{"formula": "MgO", "sg": "Fm-3m", "case": "(110) surface, 10.5 Å film", "xc": "PBE+D3", "electron affinity [eV]": 2.59, "measured": "MgO (Fm-3m): electron affinity = 1 eV"}